free-standing rutile (P42/mnm) GeO2(101) slab with 6 cation layers, 2×1 supercell, 2 HF adsorbed on each surface per 46 Å² cell by r2SCAN+rVV10 (remark: the same calculation in HSE06 missed its lab check; sensitive to the arrangement of H; the k-mesh can miss a band edge) => bulk-referenced ionization potential (average of the two surfaces) 8.14 eV
slab model of the orthorhombic Pca21 ZrO2 (001) surface (free-standing, 2 cation layers), polar axis along c, 2 H2O adsorbed on each surface per 27 Å² cell by r2SCAN+rVV10 (remark: the same calculation in HSE06 missed its lab check; it may have no barrier to the lower form; sensitive to the arrangement of H; only metastable; the k-mesh can miss a band edge) => ionization energy from the bulk VBM at the positive polar surface 5.74 eV, IE from the bulk valence band edge (P⁻ face) 6.00 eV
a free-standing (111) film of 6 cation layers cut from monoclinic (P21/c) HfO2, bare, doped with 2 N for O and 1 O vacancy per 49 Å² cell, dopants in the middle layers by one-shot HSE06 on r2SCAN+rVV10 orbitals and geometries (remark: not checked against measurements; the k-mesh can miss a band edge) => two-surface average ionization energy (IE) 7.69 eV, depth of the conduction band minimum below the vacuum level, averaged over both faces 2.96 eV, theoretical bandgap (counting any surface states) 4.7 eV
slab model of the orthorhombic Pca21 HfO2 (010) surface (free-standing, 6 cation layers), polar axis c, 2×1 cell, bare, doped with 2 Gd for Hf and 1 O vacancy per 53 Å² cell, dopants in the second cation layer at the face with the higher vacuum level before doping by r2SCAN+rVV10 (remark: not checked against measurements; the k-mesh can miss a band edge; 4f levels left out) => IE at the face with the higher vacuum level in the undoped film 7.71 eV, IP (face with the lower vacuum level prior to doping) 8.15 eV, electron affinity at the face with the higher vacuum level before doping 3.37 eV, electron affinity at the face with the lower vacuum level before doping 3.81 eV, theoretical bandgap (counting any surface states) 4.3 eV
a free-standing (111) film of 6 cation layers cut from monoclinic (P21/c) Hf0.5Zr0.5O2, Hf and Zr in alternate planes, bare, doped with 2 N for O and 1 O vacancy per 49 Å² cell, dopants in the outermost cation layer by one-shot HSE06 on r2SCAN+rVV10 orbitals and geometries (remark: not checked against measurements; the k-mesh can miss a band edge) => ionisation energy I for the face near the dopant sites 6.66 eV, ionization energy I of the face farther from the dopants 7.45 eV, electron affinity χ on the dopant side 2.01 eV, electron affinity χ on the far side of the film 2.80 eV, theoretical bandgap (counting any surface states) 4.7 eV
slab model of the orthorhombic Pca21 ZrO2 (010) surface (free-standing, 6 cation layers), c is the polar axis, 2×1 cell, bare, 1 Al substituting Zr plus 1 interstitial H atom(s) per 54 Å² cell, in the outermost cation layer by r2SCAN+rVV10 (remark: not checked against measurements; the k-mesh can miss a band edge) => ionisation energy I for the face near the dopant sites 7.09 eV, ionization energy I of the face farther from the dopants 7.99 eV, electron affinity χ on the dopant side 3.05 eV, electron affinity χ on the far side of the film 3.95 eV, theoretical bandgap (counting any surface states) 4.0 eV
unsupported 6-cation-layer ZrO2 (111) slab cleaved from the monoclinic P21/c phase, clean surfaces, 2 La substituting for Zr and 1 O vacancy per 49 Å² cell, dopants in the central layers by r2SCAN+rVV10 (remark: not checked against measurements; the k-mesh can miss a band edge) => surface ionization potential on the side where the vacuum level lies higher 7.09 eV, IP (surface with the lower vacuum level) 6.63 eV, electron affinity (E_vac − EC), higher-E_vac face 3.35 eV, electron affinity Eea of the termination with the lower vacuum energy 2.90 eV, theoretical bandgap (counting any surface states) 3.7 eV
free-standing (110) film of 10 cation layers cut from zinc blende (F-43m) ZnO, 6 H2O adsorbed per side per 58 Å², (2×2) surface unit cell, indices of the 4.5 × 4.5 × 4.5 Å bulk cell by one-shot HSE06 on r2SCAN+rVV10 orbitals and geometries (remark: this method missed its lab check; sensitive to the arrangement of H; the k-mesh can miss a band edge) => bulk-referenced ionization potential (average of the two surfaces) 6.25 eV
a free-standing (101) film of 6 cation layers cut from rutile (P42/mnm) TiO2, 2×1 cell, with 1 × (O replaced by 2 Cl) on each face per 50 Å² cell by r2SCAN+rVV10 (remark: the same calculation in HSE06 missed its lab check; the k-mesh can miss a band edge) => bulk-referenced ionization potential (average of the two surfaces) 8.09 eV